When the point defect U_Co[0] in Ga₅CoU (P4/mmm, no. 123) (28-atom cell, from the pure elements) is calculated with PET-OMat-S (machine-learned potential), the formation energy is 4.55 eV.
We ran EAM (force field) on the (110) Ni₂Pt₃Co₂Fe surface (P4mm, no. 99) (3.8 Å film) and found that its surface energy is 2.45 J/m².